Simulation summary

DFT-PBEsol gives Mg substituting for Ti (13-fold site) in ZrTi3Ru2 [P4/mmm] (1 in 12) a substitution energy of 0.9 eV.
DFT-r2SCAN predicts that Zn_Li (next to 4 Li and 4 Ni) in Li₂NiIn [F-43m, cubic] (1 in 16) has a substitution energy of -0.3 eV.
DFT-r2SCAN predicts that S substituting for O (site 1 of 2) in Na3Ca2TaO6 [Fddd] (1 in 12) has a substitution energy of 3.3 eV.
PET-OMAD-S (machine-learned potential) gives Au substituting for Pd (next to 4 Cu, 4 Mg and 6 Pd) in Mg4Pd5Cu [P4/mmm] (1 in 20) a substitution energy of 0.2 eV.